pristine Rh(111), surface Rh atom (bonded to H and 9 Rh, and to Si of the adsorbate; 0.1 Å above the adsorbate-free surface's top heavy atom) beside the adsorbed product of the step SiH2Cl* → SiH2* + Cl* (earlier: SiH2Cl2 dissociates at its bond to Cl), areal coverage of 1.01 per square nanometer | r2SCAN on r2SCAN+rVV10 geometries (remark: the product may have lower forms) | ground-state q<sub>Bader</sub>(Rh) -0.31 e | atoms-in-molecules (AIM) charge on Rh with the core vacancy present and its charge counted -0.36 e